DFT results

LAK gives hexagonal TaNbVN$_{3}$ in P-6m2 (P-6m2-type order, 0% pairs of dissimilar atoms) (remark: doubtful: it includes the strain energy of another functional's geometry) an energy relative to the P3m1 order of 2.038 meV/atom.

r2SCAN predicts that monoclinic CdMg$_{5}$Te$_{6}$ in C2 (+1% axial strain in the [010] direction) has a hole mass (harmonic mean over directions) of 0.640 m_e.